DFT results

Task: estimate the MS2 result for an isolated sheet of tantalum molybdenum telluride TaMoTe4.
Answer: work function 5.12 eV

Task: estimate the optB86b-vdW result for an isolated sheet of FeMnP2Se6.
Answer: work function 4.87 eV

Q: What does DFT (LDA) give for an isolated sheet of zirconium tin telluride ZrSnTe4?
A: The work function is 5.29 eV.

Q: What does rSCAN give for an isolated sheet of ordered Zr0.5Ti0.5Se2 (in-plane strain: -1%, biaxial) (remark: doubtful: the k-mesh, or the interpolation on it, may be too coarse)?
A: The work function is 5.38 eV.

Q: What does DFT (LDA) give for an isolated sheet of tantalum tungsten selenide TaWSe4?
A: The work function is 5.56 eV.

Task: estimate the DFT (PBEsol) result for an isolated sheet of molybdenum rhenium sulfide MoReS4 (in-plane strain: +1.5%, biaxial).
Answer: work function 4.49 eV

Task: estimate the DFT (PBE) result for an isolated sheet of Hf3S6Se2Sn (in-plane strain: +0.75%, biaxial).
Answer: work function 6.33 eV

Task: estimate the DFT (r2SCAN) result for an isolated sheet of ferrous selenide (FeSe) (remark: doubtful).
Answer: work function 4.48 eV

Task: estimate the r2SCAN+rVV10 result for an isolated sheet of MoSeTe.
Answer: work function 4.75 eV

Task: estimate the DFT (PBEsol) result for an isolated sheet of ordered Zr0.5Ti0.5Te2 (in-plane strain: -1.2%, biaxial).
Answer: work function 4.87 eV

Task: estimate the DFT (LDA) result for a sheet of Ta3S5Te (remark: doubtful).
Answer: work function 5.46 eV

Q: What does SCAN give for an isolated sheet of Re3S4Se2 (remark: doubtful)?
A: The work function is 4.15 eV.